* GaCuY2 in P4/mmm: r2SCAN Bader partial charge averaged over Y sites 1.52 e, Bader partial charge averaged over Cu sites -1.39 e, Bader partial charge averaged over Ga sites -1.66 e
* Al17Fe4Yb5Si6 in P4/mmm: r2SCAN Bader partial charge averaged over Yb sites 1.19 e, Bader partial charge averaged over Fe sites -2.13 e, Bader partial charge averaged over Si sites -0.98 e
* Rb2CsAt3 in P-3m1: r2SCAN+rVV10 Bader partial charge averaged over Cs sites 0.79 e, Bader partial charge averaged over Rb sites 0.81 e, Bader partial charge averaged over At sites -0.80 e
* AlMnSc2C in P4/mmm: r2SCAN Bader partial charge averaged over Sc sites 1.53 e, Bader partial charge averaged over Mn sites 0.32 e, Bader partial charge averaged over Al sites -1.33 e, Bader partial charge averaged over C sites -2.05 e
* Co9ThSi2 in I4_1/amd: r2SCAN Bader partial charge averaged over Th sites 1.80 e, Bader partial charge averaged over Co sites -0.23 e, Bader partial charge averaged over Si sites 0.11 e
* Sc6RhSn2 in P-62m: r2SCAN Bader partial charge averaged over Sc sites 1.33 e, Bader partial charge averaged over Rh sites -3.44 e, Bader partial charge averaged over Sn sites -2.27 e
* CeGaSe2 in P21/m: r2SCAN Bader partial charge averaged over Ce sites 1.75 e, Bader partial charge averaged over Ga sites 0.45 e, Bader partial charge averaged over Se sites -1.10 e
* Ag3In5 in P63/mcm: r2SCAN Bader partial charge averaged over Ag sites -0.36 e, Bader partial charge averaged over In sites 0.21 e
* W4Rh5Zn in P4/mmm: r2SCAN Bader partial charge averaged over W sites 0.74 e, Bader partial charge averaged over Rh sites -0.66 e, Bader partial charge averaged over Zn sites 0.35 e
* VNpKCl6 in P-31c: r2SCAN+U Bader partial charge averaged over K sites 0.88 e, Bader partial charge averaged over Np sites 2.11 e, Bader partial charge averaged over V sites 1.46 e, Bader partial charge averaged over Cl sites -0.74 e
* Ca2Cu3Si5 in Ibam: r2SCAN Bader partial charge averaged over Ca sites 1.38 e, Bader partial charge averaged over Cu sites -0.44 e, Bader partial charge averaged over Si sites -0.29 e
* BaVP2O8 in P-1: r2SCAN+U Bader partial charge averaged over Ba sites 1.71 e, Bader partial charge averaged over V sites 2.34 e, Bader partial charge averaged over P sites 3.88 e, Bader partial charge averaged over O sites -1.48 e
* ZnLi4N3H3 in Imm2: r2SCAN Bader partial charge averaged over Li sites 0.87 e, Bader partial charge averaged over Zn sites 1.00 e, Bader partial charge averaged over N sites -1.76 e, Bader partial charge averaged over H sites 0.27 e
* AlZn2Au4La in R-3m: r2SCAN Bader partial charge averaged over La sites 1.70 e, Bader partial charge averaged over Au sites -1.12 e, Bader partial charge averaged over Zn sites 0.44 e, Bader partial charge averaged over Al sites 1.88 e
* In4Ba5 in C2/m: r2SCAN Bader partial charge averaged over Ba sites 1.04 e, Bader partial charge averaged over In sites -1.29 e
* Ga3PdSc4 in P4/mmm: r2SCAN Bader partial charge averaged over Sc sites 1.45 e, Bader partial charge averaged over Pd sites -1.68 e, Bader partial charge averaged over Ga sites -1.37 e
* BeRh3Ce2 in R-3m: r2SCAN Bader partial charge averaged over Ce sites 1.22 e, Bader partial charge averaged over Rh sites -1.25 e, Bader partial charge averaged over Be sites 1.30 e
* Zr3Mg4 in I4/mmm: r2SCAN Bader partial charge averaged over Mg sites 0.70 e, Bader partial charge averaged over Zr sites -0.90 e
* TbRh4B4 in P42/nmc: r2SCAN Bader partial charge averaged over Tb sites 1.75 e, Bader partial charge averaged over Rh sites -0.32 e, Bader partial charge averaged over B sites -0.11 e
* Ca2ZnSb2 in Pnma: r2SCAN+rVV10 Bader partial charge averaged over Ca sites 1.40 e, Bader partial charge averaged over Zn sites 0.16 e, Bader partial charge averaged over Sb sites -1.48 e
* Au3Mg6Sr2 in P-62m: r2SCAN Bader partial charge averaged over Sr sites 1.39 e, Bader partial charge averaged over Mg sites 0.94 e, Bader partial charge averaged over Au sites -2.81 e
* YLa2CaS4 in P2/m: r2SCAN Bader partial charge averaged over Ca sites 1.45 e, Bader partial charge averaged over La sites 1.54 e, Bader partial charge averaged over Y sites 1.84 e, Bader partial charge averaged over S sites -1.59 e
* SnGaCsS4 in P2_1/m: r2SCAN+rVV10 Bader partial charge averaged over Cs sites 0.85 e, Bader partial charge averaged over Ga sites 1.30 e, Bader partial charge averaged over Sn sites 1.60 e, Bader partial charge averaged over S sites -0.94 e
* SmNaS2 in R-3m: r2SCAN Bader partial charge averaged over Na sites 0.87 e, Bader partial charge averaged over Sm sites 1.95 e, Bader partial charge averaged over S sites -1.41 e